Computed values

Task: estimate the harmonic transition-state theory on rev-vdW-DF2 result for the reaction Al(C2H5)(dmap)* → Al(dmap)* + C2H5* on Al-terminated Ni2Al3(10-11) (dmap: 1-dimethylamino-2-propoxide) (remark: this method missed its lab check on barriers).
Answer: log10 of the rate constant of the forward reaction in s⁻¹ at 200 °C 4.7, log10 of the rate constant of the forward reaction in s⁻¹ at 300 °C 6.1, log10 of the rate constant of the forward reaction in s⁻¹ at 400 °C 7.1 and log10 of the site-normalized backward rate constant in s⁻¹ at unit coverages, 300 °C 4.7

Q: What does PBE0-D3(BJ)//ωB97X-D3(BJ) give for the gas-phase dissociative ionization e⁻ + Mo(vtms)(CO)5 → Mo(vtms)(CO)4 + CO⁺ + 2 e⁻ (vtms: vinyltrimethylsilane) (remark: not checked against measurements; a structure keeps a stray imaginary mode)?
A: The reaction threshold energy from thermochemistry at 0 K is 15.30 eV.